Calculated properties

[DFT (PBE)] CaSn [Cmcm], +2% uniaxial deformation along [001]: volume per atom = 31 Å³/atom